Calculated properties

crystal & space group & system & theory & remark & result & measured \\
\hline
Hf2Ge & I4/mcm & +1.5% shear strain between [001] and [110] & r2SCAN & - & D(E) averaged from about 0.2 eV below to about 0.2 eV above EF 0.326 states/eV per atom; ΔE vs. the undeformed cell 1.602 meV per atom; shearing stress (τ) 1.790 GPa & - \\
Ca3SrS4 & P4/mmm & +0.75% uniaxial strain along [110] & DD-r2SCANH & - & computed Eg (direct) 4.197 eV & - \\
PtNi & Pm-3m & on the lattice of NiAl & HSE06 & - & computed energy band gap 0.00 eV & unstrained Pt0.5Ni0.5 (alloy, disordered fcc, Fm-3m): band gap = 0 eV (a metal, no gap) \\
NiWTi2 & Fm-3m & +1% uniaxial strain along [001] & MACE-MPA-0 (machine-learned potential) & - & lowest ω_opt(Γ) (< 0 if imaginary) 173.4 cm⁻¹ & - \\
Bi2S2Se & Immm & - & r2SCAN+D4 & - & computed Eg (direct) 1.117 eV & - \\
Cs3Br2Cl & Cmcm & - & mBEEF & doubtful & hole effective mass (harmonic mean over directions) 2.295 mₑ & - \\
RhZr2Mg & P4mm & at 1.5 GPa & HISS & - & lowest ω_opt(Γ) (< 0 if imaginary) 132.6 cm⁻¹ & - \\
Ag2WSe4 & I-42m & - & r2SCAN+rVV10 & - & computed energy band gap 1.16 eV & - \\